TlSnI3 (R-3) by DFT (LDA) -> lowest q = 0 optical phonon frequency ν_opt (minus sign if imaginary) 20.64 cm⁻¹